Computed values

At the HSE06 on r2SCAN geometries level, an O atom (bonded to 2 In and 2 Zn; 3.58 Å from the defect) at interstitial H (charge -1; as a hydroxyl; nearest metals Zn at 2.7 Å, In at 2.7 Å, Zn at 2.8 Å, Zn at 3.1 Å and Zn at 3.1 Å) in amorphous In-Zn-O with In:Zn = 1:2 (remark: such values missed their lab check; a learned potential made the glass; it may ionize in a larger cell; metals trap two of the electrons, and in HSE06 such forms are almost never as stable as charge +1; includes a lasting rearrangement of the glass) shows a quadrupole coupling C_Q of ¹⁷O of 3.50 MHz.
According to DFT-PBEsol, scandium atoms randomly occupying aluminum lattice sites in AlSc$_2$ in #194 (5.9 per 100 lattice sites, or 18% of the Al sites) has a shortest distance from Al to the nearest Al of 3.55 Å, a shortest distance from Al to the nearest Sc of 2.77 Å and a shortest distance from Sc to the nearest Sc of 2.77 Å.
According to PBEsol ΔSCF on r2SCAN geometries, Y on Sn's site next to interstitial H in α-SnO in P4/nmm (charge 0, atom: Y with 1 H at 2.06 Å and 4 O at 2.22 to 2.23 Å, part of the defect) (remark: such values missed their lab check, which had only other elements; less sure, as charge may have moved towards the hole) has a core-level Y 3d binding-energy shift (relative to Y on Sn's site at charge +1) of -0.76 eV.
At the hybrid DFT (HSE06) level, the Au–Mn complex (Au$_{Si}$–Mn$_{i}$) in Si (charge -1, spin 5/2, about C3v symmetry, nucleus: Si with 4 Si at 2.32 to 2.36 Å, 4.82 Å from the atom with the most spin, mean of 3 alike) (remark: sensitive to the k-mesh) shows a net spin on the atom (in its Voronoi cell) of 0.033 electrons, a net s spin on the atom (in its PAW sphere) of 0.005 electrons, a net p spin on the atom (in its PAW sphere) of 0.012 electrons and a net d spin on the atom (in its PAW sphere) of 0.001 electrons.
According to RPBE on rescaled r2SCAN geometries, a free-standing (100) nanofilm (thickness 1.14 nm) of Rh in #225 (6 atomic layers, with 6.9 Cl atoms/nm² adsorbed in an ordered layer on the top face, 300 K, current along [011]) (remark: not checked against measurements; functionals differ widely on its moments) has a ballistic conductance per width (Fermi level shifted by -0.2 eV) of 19.6 G₀/nm, a ballistic conductance per width (Fermi level shifted by -0.1 eV) of 18.1 G₀/nm, a ballistic conductance per width (Fermi level shifted by +0.1 eV) of 19.7 G₀/nm and a ballistic conductance per width (Fermi level shifted by +0.2 eV) of 18.9 G₀/nm.
At the PBEsol on r2SCAN geometries level, Re dissolved in AlRu in #221 (rich limits set by the pure elements or spontaneous vacancies, ignoring other compounds) (remark: the same calculation in r2SCAN missed its lab check; this route is in doubt) shows an equilibrium activation energy of diffusion by Ru vacancies, from its most stable site (Ru-rich) of 5.54 eV, an equilibrium activation energy of diffusion by Al vacancies, from its most stable site (Ru-rich) of 7.12 eV, an equilibrium activation energy of diffusion by Ru vacancies, from its most stable site (Al-rich) of 2.80 eV and an equilibrium activation energy of diffusion by Al vacancies, from its most stable site (Al-rich) of 9.39 eV.
At the r2SCAN+rVV10 level, a surface Al atom (bonded to 8 Al, and to F of the adsorbate; 0.3 Å above the adsorbate-free surface's top heavy atom; one of 2 alike) beside reacted MoF6 (split into F4Mo (on Al) and 2 × F (on Al)) on pristine aluminum (111) substrate (coverage 0.91 per nm²) (remark: other products may be lower) shows a shortest bond length Al-Al of 2.80 Å, a longest bond length Al-Al of 3.00 Å and a bond length Al-F (to the adsorbate) of 1.68 Å.
According to DD-PBE0 on HSE06 geometries, a Tc substitutional on Zn in OZn (charge +3, spin 1, about C3v symmetry, nucleus: O with 3 Zn at 1.97 Å and 1 Tc at 2.11 Å, 2.11 Å from the atom with the most spin) has an isotropic ¹⁷O hyperfine coupling a of 3.00 MHz, an axial ¹⁷O hyperfine coupling b (A∥ = a + 2b) of 1.18 MHz, a quadrupole coupling eQVzz/h of ¹⁷O of -1.02 MHz and a net spin on the atom (in its Voronoi cell) of 0.018 electrons.
According to ωB97X-D3(BJ), the gas-phase ligand-exchange reaction IrCl(CO)$_3$ + SiH(CH$_3$)$_3$ → IrH(CO)$_3$ + SiCl(CH$_3$)$_3$ has a Ir-Cl distance (reacting bond in the first reactant) of 2.33 Å, a Ir-Cl Mayer bond order (reacting bond in the first reactant) of 0.75, a Hirshfeld charge on the Ir in the first reactant of 0.00 e, a Si-H distance (reacting bond in the second reactant) of 1.49 Å, a Si-H Mayer bond order (reacting bond in the second reactant) of 0.94 and a Hirshfeld charge on the Si in the second reactant of 0.36 e.
According to hybrid DFT (HSE06), the La–Ta complex (La$_{Zr}$–Ta$_{Hf}$) in ordered Hf$_{0.5}$Zr$_{0.5}$O$_2$ in #7 (polar orthorhombic phase, Hf and Zr in alternate (001) planes, charge +1, spin 1/2, about C1 symmetry, nucleus: O with 1 O at 2.07 Å, 1 Hf at 2.08 Å, 1 Zr at 2.12 Å and 1 La at 2.32 Å, with the most spin) (remark: a lower, rearranged state exists) has a principal ¹⁷O hyperfine value (smallest in size) of 25.6 MHz, a principal ¹⁷O hyperfine value (middle in size) of 26.5 MHz, a principal ¹⁷O hyperfine value (largest in size) of -234 MHz and a core-polarization part of the isotropic ¹⁷O hyperfine coupling of 74.4 MHz.
According to HSE06 on r2SCAN geometries, a Ga atom (bonded to 4 O; 2.99 Å from the defect) at interstitial H (charge -1; as H on metal; nearest metals Ga at 1.7 Å, In at 1.9 Å, Ga at 2.9 Å, Ga at 3.0 Å and In at 3.5 Å) in amorphous In-Ga-O with In:Ga = 1:1 (remark: such values missed their lab check; a learned potential made the glass; usually not the lowest form at this charge) has a quadrupole coupling C_Q of ⁷¹Ga of 25.0 MHz.
At the RPBE on rescaled r2SCAN geometries level, the Ni-Cl complex formed by replacing two Cu atoms with one Ni and one Cl in Cu in #225 (108-site supercell) (remark: not checked against measurements; only an order of magnitude, with no vibrational entropy) shows a log10 of the equilibrium pairing constant (the pairs' concentration over the product of the lone atoms', all per host atom, in dilute solution at 100 °C) of 1.5 and a log10 of the equilibrium pairing constant (the pairs' concentration over the product of the lone atoms', all per host atom, in dilute solution at 400 °C) of 1.4.
According to optB88-vdW on rev-vdW-DF2 geometries, an ordered monolayer of the sulfonic acid C10H5F17O3S (R-SO3H → RSO3* + ½ H2, R = 1H,1H,2H,2H-perfluorodecyl) on pristine (111) facet of Au (3.43 molecules per nm², 1 per cell) (remark: this kind of calculation missed its lab check; such changes were mostly too negative; noisy by about 0.05 eV; without the herringbone reconstruction) has a change in work function on coating of 1.33 eV.
At the r2SCAN+rVV10 with PBEsol's Born charges and ε∞ level, a perovskite-type SrTiO$_3$/SrHfO$_3$ superlattice with (110) interfaces (3 and 1 cation planes in turn, stress-free, space group P21, pseudocubic axes a ≤ b, single domain at 0 K and fixed strain) (remark: this method missed its lab check; the cell is polar, so this may be a frozen ferroelectric's response; omits the quantum motion that keeps real SrTiO3 non-polar) shows a lowest principal static permittivity of 40.2, a middle principal static permittivity of 77.3 and a highest principal static permittivity of 117.
According to DFT (r2SCAN), a Zn atom (bonded to 3 O; to 4 O without the defect; 2.38 Å from the defect) at an O vacancy (charge 0; the missing O was bonded to 2 Ga and 1 Zn; nearest metals Ga at 1.5 Å, Ga at 1.6 Å, Zn at 2.4 Å, Zn at 3.1 Å and Ga at 3.2 Å) in amorphous Ga-Zn-O with Ga:Zn = 2:1 (remark: not checked against measurements; a learned potential made the glass; with the core hole its sign may differ) has an initial-state Zn 1s binding-energy shift (relative to its element's mean in the defect-free film) of 0.46 eV and an initial-state Zn 1s binding-energy shift (relative to the same atom without the defect) of 0.85 eV.
According to RPBE, Ni substituting for Ti at the (113) twin boundary in C54 TiSi2 (one solute atom per 0.72 nm², with a the shortest axis and c the longest) (remark: not checked against measurements) has a segregation energy from a substitutional site in bulk TiSi2 (negative if bound) (most stable site) of -1.66 eV.
According to rev-vdW-DF2, a parallel bilayer of CdI2-type ZnBr2 on ZrS2 sliding from AbC AbC to AbC BcA stacking (sites lettered from the bottom, anions in capitals, strained to a common lattice) (remark: not checked against measurements; sensitive to the choice of valence shells) has an interlayer binding energy (in AbC AbC stacking) of 16.13 meV/Å², a sliding barrier (out of AbC AbC stacking) of 18.15 meV per unit cell, a sliding barrier per area (out of AbC AbC stacking) of 1.539 meV/Å², a sliding barrier (out of AbC BcA stacking) of 5.81 meV per unit cell and a peak interlayer shear stress (out of AbC AbC stacking) of 313 MPa.
According to DFT (LDA), Pca2₁ ZrO$_2$ with Sr on 6.25% and W on 6.25% of the cation sites (stress-free, one quasi-random Zr28Sr2W2O64 cell) (remark: not checked against measurements; uncertain, as one strain is very soft) has a Hill bulk modulus of 208 GPa and a Hill shear modulus of 98 GPa.
According to RPBE//r2SCAN+rVV10, the etch step (*Ge)GeH(OH)2 → *GeH + Ge(OH)2(g) (Ge(OH)2 leaving) on Ge(111), with one H on each top Ge atom (1.25 nm² cell) (remark: r2SCAN+rVV10 missed its lab check on barriers) has an activation barrier of 1.66 eV and a reverse barrier (from the adsorbed products) of 1.40 eV.
At the DFT (r2SCAN) level, an additional N atom in a-Ta$_{50}$C$_{25}$N$_{25}$ (mean over cells, without zero-point energy) (remark: not checked against measurements; a most stable site has a host atom moved to another place, and a lower one may have been missed; a cell of the glass isn't fully settled; the settled glass's own saddles weren't calculated, which makes the barrier unsure; leaves out a cell with no converged saddle; exchange with the host's own atoms wasn't searched, and may be easier; for H in metallic glasses such barriers are mostly above the measured ones; a learned potential made the glass) shows an activation energy of diffusion of 3.38 eV.
At the r2SCAN on HSE06 geometries level, the Ca–W complex (Ca$_{Hf}$–W$_{Hf}$) in monoclinic HfO$_2$ (charge -2, spin 1, about C1 symmetry, nucleus: O with 2 Hf at 2.04 to 2.09 Å and 1 W at 2.07 Å, 2.07 Å from the atom with the most spin) shows a quadrupole coupling eQVzz/h of ¹⁷O of -2.74 MHz and a net spin on the atom (in its Voronoi cell) of 0.081 electrons.
At the HSE06 on r2SCAN geometries level, a Zn atom (bonded to 5 O; 3.75 Å from the defect) at an O vacancy with one H 4.1 Å away (charge -1; as H on metal; the missing O was bonded to 1 In and 3 Zn; the metals nearest to the vacant site are In at 1.4 Å, Zn at 1.8 Å, Zn at 2.1 Å, Zn at 2.7 Å and Zn at 3.3 Å) in amorphous In-Zn-O with In:Zn = 1:3 (remark: such values missed their lab check; a learned potential made the glass; it may ionize in a larger cell; metals trap two of the electrons, and in HSE06 such forms are almost never as stable as charge +1) shows a quadrupole coupling C_Q of ⁶⁷Zn of -12.9 MHz.
According to ωB97M-V/SMD//B3LYP-D4 with 12 explicit outer waters, the aqueous equilibrium [Ca(C2H3O2)(H2O)6]⁺ ⇌ [Ca(C2H3O2)(OH)(H2O)4] + H2O + H⁺ (ligand, in any protonation state: acetate) (remark: this method missed its lab check; the method's mean absolute error on like measurements is 1.6 log units) has a pKa at 25 °C of 13.4 and a standard Gibbs energy of reaction at 25 °C of 76.4 kJ/mol.
At the DD-r2SCAN + one-dimensional multiphonon theory with HSE06 coupling level, the Zn–vacancy complex (Zn$_{Ga}$–V$_{N}$) in GaN (net spin 1 μB at charge +1 and 0 μB at charge 0) (remark: one charge is never the lowest (negative U); from an extrapolated curve; such values missed their lab check badly, and real capture can be far faster) shows a direct multiphonon capture cross-section at 300 K (hole capture at charge 0) of 7.3e-16 cm².